Computed values

wurtzite AlN with As on 4.17% of the anion sites, stress-free, Al48N46As2 cell by r²SCAN+rVV10 -> √(C$_{33}$^D/ρ) 10.89 km s⁻¹
O vacancy in the vicinity of the a-InGa$_3$Zn$_2$O$_8$/a-HfO$_2$ interface, at a depth of 1.4 Å in amorphous InGa$_3$Zn$_2$O$_8$ from interface 1, with 2 Ga and 1 Hf nearest neighbors by DFT-HSE06 (remark: one site in one model; this method missed its lab check) -> a$_{iso}$ (69Ga, atom with the most spin, q = +1) 1531.1 MHz
a 5-layer stack of BN in Ab Bc Ab Bc Ab stacking, sites lettered from the bottom, anions in capitals by optB86b-vdW (remark: not checked against measurements) -> energy of the valence band top measured from the vacuum level above -6.006 eV, conduction band minimum relative to the top vacuum level -1.696 eV
amorphous indium gallium zinc oxide with an atomic ratio of In:Ga:Zn = 2:2:1, Ga atom (neighbours O at 1.87, 1.88, 1.88 and 1.88 Å; H at 1.92 Å; nearest metal Zn at 3.02 Å; 1.92 Å from the defect) at interstitial H (charge 0; as H on metal; nearest metals Zn at 1.7 Å, Ga at 1.9 Å, In at 2.9 Å, Ga at 3.1 Å and In at 3.1 Å) by LAK on r²SCAN geometries (remark: a learned potential made the glass; the structure isn't a minimum in HSE06; this form is never the stable one in HSE06) -> s-orbital spin population in the atom's PAW sphere -0.005 electrons, p-projected spin density integrated over the atomic PAW sphere -0.003 electrons, d-orbital spin population in the atom's PAW sphere 0.010 electrons
PSG with a 1:8 P:Si atomic ratio (modeled as Si$_{32}$P$_4$O$_{74}$), reaction P-O + H2 → P-H + H-O of one molecule with one P-O bond, minimum from a search over such bonds by rev-vdW-DF2 on r²SCAN+rVV10 geometries (remark: the same calculation in r2SCAN+rVV10 missed its lab check on reaction energies; the glass is a bond-switching model) -> reaction energy ΔE referenced to the isolated molecule and the bare glass, negative if favorable -0.09 eV
amorphous indium gallium zinc oxide with an atomic ratio of In:Ga:Zn = 3:1:2, O atom (bonded to 2 In, 1 Ga and 1 Zn; 2.93 Å from the defect) at an O vacancy (charge +2; the missing O was bonded to 2 In and 1 Zn; nearest metals Zn at 2.0 Å, In at 2.3 Å, In at 2.6 Å, Ga at 3.2 Å and Zn at 3.3 Å) by DFT-r2SCAN (remark: such values missed their lab check; a learned potential made the glass; the sign means little, as η is near 1) -> NQCC C_Q for ¹⁷O -2.42 MHz, asymmetry parameter of the nuclear quadrupole interaction 0.98
gaseous SbCl2⁻, singlet, anion of: antimony dichloride by ωB97X-D3(BJ) (remark: a ground state's spin is unsure) -> antimony–chlorine distance (centre to ligand) 2.437 angstrom, θ(Cl–Sb–Cl) 97 °
CoSi2 [Fm-3m], fluorite-type structure, in tension along [221], other stresses relaxed by DFT-r2SCAN -> deformation energy ΔE at 1% strain in tension 0.9 meV per atom, deformation energy ΔE at 2.5% strain in tension 5.6 meV per atom, deformation energy ΔE at 5% strain in tension 21.8 meV per atom, deformation energy ΔE at 7.5% strain in tension 46.3 meV per atom, deformation energy ΔE at 8.8% strain in tension 60.0 meV per atom, deformation energy ΔE at 10% strain in tension 73.6 meV per atom
tBuOH adsorbed on hydroxylated monoclinic HfO2(-111), with 2.3 terminal OH and 2.3 bridging OH per nm², non-dissociative adsorption, θ = 0.76 nm⁻² by RPBE-D3//r²SCAN+rVV10 (remark: not checked against measurements) -> adsorption energy, negative when adsorption is favourable -1.16 eV
gaseous TiCpMe3, name: (cyclopentadienyl)trimethyltitanium by ωB97M-V//ωB97X-D3(BJ) -> C 2p contribution to the orbital from which the electron is removed in vertical ionisation 89 %, Ti 3d contribution to the orbital from which the electron is removed in vertical ionisation 7 %, rms radius of the hole orbital for vertical ionization 1.9 angstrom
TiSi$_2$ [#70], C54, lattice parameters b < a < c, under purely uniaxial tensile stress in the [101] direction by DFT-r2SCAN -> transverse strain along [010] at 1% tensile strain -0.1 %, transverse strain along [010] at 2.5% tensile strain -0.2 %, transverse strain along [010] at 5% tensile strain -0.5 %, transverse strain along [010] at 7.5% tensile strain -0.7 %, transverse strain along [010] at 10% tensile strain -1.0 %, transverse strain along [010] at 12.5% tensile strain -1.4 %
the reaction Ru(C6H6)(tmm)* → Ru(CH2C(CH)CH2)(C6H6)* + H* on Ru(0001) precovered with 12.6 O per nm², 1.59 nm² cell, tmm: trimethylenemethane by harmonic transition-state theory on rev-vdW-DF2 (remark: this method missed its lab check on clean surfaces' barriers; includes a transfer of charge that depends on the cell, and is probably overstated; the barrier may be too low, as DFT didn't follow the whole path) -> log10 of the forward rate coefficient in s⁻¹ at 200 °C 2.0, log10 of the forward rate coefficient in s⁻¹ at 300 °C 3.7, log10 of the forward rate coefficient in s⁻¹ at 400 °C 5.0
gas-phase reaction Al(Me-amd)(CH3)2 → Al(CH3NC(CH3)NCH2)(CH3)2 + H, Me-amd: N,N'-dimethylacetamidinate by CCSD(T)//PBE0-D3(BJ) (remark: not checked against measurements) -> heat of reaction, ΔH, at 298 K 368.4 kJ/mol
gas-phase reaction Hf(OMe)4(OH2) → Hf(OMe)4 + H2O by a collision-limit estimate on ωB97M-V//PBE0-D3(BJ) (remark: not checked against measurements) -> upper-limit estimate of log10(k$_∞$ / s⁻¹) at T = 200 °C 11.9, upper-limit estimate of log10(k$_∞$ / s⁻¹) at T = 300 °C 12.7
underdense amorphous InGaZnO$_4$ of density 5.53 g/cm³, Ga atom (bonded to 4 O; 2.85 Å from the defect) at an O vacancy holding two H (charge +2; as one H on metal and a hydroxyl; the missing O was bonded to 2 In and 2 Zn; nearest metals In at 1.9 Å, In at 2.1 Å, Zn at 2.4 Å, Zn at 3.1 Å and Ga at 3.6 Å) by HSE06 on r²SCAN geometries (remark: such values missed their lab check; a learned potential made the glass) -> ⁷¹Ga QCC (C_Q) -16.3 MHz
amorphous In-Ga-Zn oxide (In:Ga:Zn = 5:1:6), Zn atom (bonded to 4 O at 1.90 to 1.99 Å), defect-free, quenched sample 2 by HSE06 on r²SCAN geometries (remark: such values missed their lab check; a learned potential made the glass) -> QCC C_Q for Zn-67 -15.1 MHz
CCHCHC(C)CHC* dissociation into CCHCHCCHC* and C* on Ir(111) by optB88-vdW//rev-vdW-DF2 (remark: not checked against measurements) -> surface reaction energy ΔE, each adsorbate in its own cell 0.04 eV
amorphous indium gallium zinc oxide with an atomic ratio of In:Ga:Zn = 1:3:6, O atom (neighbours Ga at 1.78 Å (which has 4 O), Ga at 1.80 Å (4 O), Zn at 2.16 Å (5 O)), pristine, quenched model 2, 1 eV broadening, energies calibrated against the measured ZnO peak by LAK with a full core hole on r²SCAN geometries (remark: not checked against measurements; a learned potential made the glass) -> maximum cross-section σ$_{max}$ of the 1st of 4 O K-edge absorption peaks 0.81 Mb, absolute height of the 2nd of 4 peaks in the oxygen K-edge absorption spectrum 0.95 Mb, absolute height of the 3rd of 4 oxygen K-edge absorption peaks 0.80 Mb, maximum cross-section of the 4th of 4 peaks in the O K-edge absorption spectrum 0.49 Mb
C54 TiSi2(001) / 4 atomic planes of Mo2N (fcc metal with ordered N in half of its octahedral holes)(001) / C54 TiSi2(001) junction, in bottom-up order, commensurate supercell of 7:8:7 surface cells, at most 2% strain, close-packed directions of adjacent crystals misoriented by 14° then 14°, a shortest and c longest by PBEsol + Landauer transport (remark: the same calculation in r2SCAN missed its lab check on sharp joins of pure metals; an idealized interface) -> RA 4.09 fΩ m², electron reflection coefficient R (mean) 68.5 %, Landauer G/A 0.1674 ×10¹⁵ S/m²
α-cristobalite SiO2(101) with 4.9 single silanols per nm², reaction O-HfI3* + H2S → O-HfI2(SH)* + HI (co-reactant's ligand exchange; following O-H* + HfI4 → O-HfI3* + HI; the grafted Hf is bonded to one O and one OH of the surface), 1.63 nm² cell by RPBE//r²SCAN+rVV10 (remark: not checked against measurements) -> adsorption energy prior to reaction, negative for binding -0.19 eV, energy of reaction between isolated reactants and isolated products 0.47 eV, ΔE$_{rxn}$ from the separated reactants to the separated products, at the most favourable site found 0.32 eV, reaction energy excluding product desorption (separated reactants to adsorbed products) 0.58 eV, energy needed to release the adsorbed product into the gas phase -0.12 eV
GeSi3 [P-4m2], Mn on Ge's site, an ordered alloy by DFT-HSE06 -> Mn–Si nearest-neighbour bond length for charge +1 2.48 angstrom, distance of the Mn atom from the lattice site, charge +1 0.04 angstrom, Mn–Si nearest-neighbour bond length for charge 0 2.44 angstrom, distance of the Mn atom from the lattice site, charge 0 0.05 angstrom, Mn–Si nearest-neighbour bond length for charge -1 2.43 angstrom, distance of the Mn atom from the lattice site, charge -1 0.03 angstrom
interstitial O in a stack of monoclinic HfO2(010) between Mo(110) electrodes, 1.4 Å from the electrode's outer plane at interface 2, 9.4×10¹³ per cm² by DFT-PBEsol (remark: one site in one model; only its sign was checked against measurements) -> change in the barrier to electrons at the gate electrode (positive when the effective work function goes up) 0.07 eV
AlN [#186], wurtzite phase, sheared on the (0001) plane in the [1$\bar{1}$00] direction at a fixed pressure of −2 GPa, remaining stresses relaxed, stress and strain measured from the hydrostatically loaded crystal by DFT-r2SCAN -> Al-N bond length (most elongated bond of this type) under a shear strain of 17.5% 1.950 angstrom, Al-N bond length (most elongated bond of this type) under a shear strain of 21% 1.962 angstrom, Al-N bond length (most elongated bond of this type) under a shear strain of 24.5% 1.973 angstrom, Al-N bond length (most elongated bond of this type) under a shear strain of 28% 1.978 angstrom, Al-N bond length (most elongated bond of this type) under a shear strain of 29.6% 1.979 angstrom, Al-N bond length (most elongated bond of this type) under a shear strain of 31.5% 1.979 angstrom
aqueous reaction H2O + In(OH)2(OIn(OH)2(H2O))(H2O) → In(OH)3(H2O) + In(OH)3(H2O), un-ionized molecules at 1 M in pure water, without explicit solvation by DLPNO-CCSD(T)/CBS//B3LYP-D4 plus ωB97M-V/SMD solvation (remark: checked against only a few measurements) -> reaction free energy at 25 °C 29.2 kJ/mol